DFT results

In substituting for one Ni atom 1.7 Å beneath the (100) surface of ferromagnetic Ni | rev-vdW-DF2 | height of In above the clean surface's top atoms -1.61 Å | displacement of In from the lattice site 0.09 Å | distance from In to the nearest Ni 2.52 Å | Bader charge of In 0.52 e | change in the slab's magnetic moment -2.4 μB | largest displacement of a host atom 0.20 Å